compound	symmetry	method	interband ε2 averaged over 800–2500 nm
lanthanum bismuth telluride (La₅BiTe₄)	I4/mmm, #139	r2SCAN+rVV10	3.4
Ti-Zn-In compound Ti₃ZnIn₂	P4/mmm, #123	DFT-r2SCAN	28
CaScTiIr2	I-4m2	DFT-r2SCAN	23
europium ruthenium boride (EuRuB)	P4/nmm, #129	r2SCAN+rVV10	16
Ta4RhC2	Cmcm	DFT-r2SCAN	45
Y-Ga-Sn compound Y₂Ga₂Sn	P4/mbm, #127	DFT-r2SCAN	43
Sr-Ag-In compound Sr₂Ag₇In	P4̄m2, #115	DFT-r2SCAN	43
Li-Pd-Tl compound LiPd₅Tl₂	I4/mmm, #139	DFT-r2SCAN	39
strontium gold phosphide (Sr₂Au₃P)	Pmm2, #25	DFT-r2SCAN	11
La-Zn-Sn compound LaZnSn	P6₃/mmc, #194	DFT-r2SCAN	14
Sc-Au-Zn compound ScAu₇Zn₅	Imm2, #44	DFT-r2SCAN	62
cobalt rhodium telluride (Co₂RhTe₆)	C2/m, #12	DFT-r2SCAN	23
Sr-Au-In compound Sr₂Au₆In	P3̄m1, #164	DFT-r2SCAN	39
HfZrCu6	Pmm2	DFT-r2SCAN	30
Pd5ZnIn2	Pbam	DFT-r2SCAN	52
Ca-Pd-Al compound CaPd₆Al₄	P6̄m2, #187	DFT-r2SCAN	43